{"compound": "Sc6Se3Si2Te", "space_group": "C2/m, #12", "method": "r²SCAN", "3d-projected electron count per Sc site in the occupied bands": 1.9, "centroid of the occupied Sc 3d PDOS (EF = 0) [eV]": -2.79, "3p-projected electron count per Si site in the occupied bands": 3.4, "centroid of the occupied Si 3p PDOS (EF = 0) [eV]": -2.07, "5s-projected electron count per Te site in the occupied bands": 1.7, "centroid of the occupied Te 5s PDOS (EF = 0) [eV]": -12.66}
{"compound": "TeF4", "space_group": "C2/c", "expt.": "TeF4 (P212121): formation enthalpy -1032.2 kJ/mol (298 K)", "method": "r²SCAN+rVV10", "ΔHf [eV/atom]": -2.2}